Calculated properties

The reaction H(g) + H* → H2(g) (abstraction by a radical) at a surface Si atom on H-covered 4H-SiC(11-20) (periodic surface cell, 1.07 nm²) was studied in HSE06-D3(BJ)//r2SCAN+rVV10 (remark: not checked against measurements), where its E_rxn (separated products vs. separated reactants) equals -0.59 eV, its reaction energy to the adsorbed product state, referenced to the separated reactants, before desorption equals -0.67 eV and its E_des (product) equals 0.08 eV.